Computed values

DFT (r2SCAN) run on CdAl4P4Se (R3m) finished: shear modulus = 41.3 GPa, Young's modulus = 106 GPa, Poisson ratio = 0.28, density = 3.22 g/cm³, hydrostatic bulk modulus = 81.5 GPa, universal anisotropy index = 0.64